DFT results

DFT (r2SCAN) gives AlCu5Ba [#147] a heat of formation of -0.09 eV per atom.